## Zn₃V₂O₈ (trizinc divanadate) (R3̄m)
HSE06 results
volume: 11.1 Å³/atom